Calculated properties

ordered Ni3Ge0.5Si0.5 [No. 123], (001)-plane biaxial strain: -3%, cell clamped out of plane by PBEsol -> energy difference ΔE with respect to the unstrained lattice 33.42 meV atom⁻¹, average in-plane stress (tensile positive) -18.11 GPa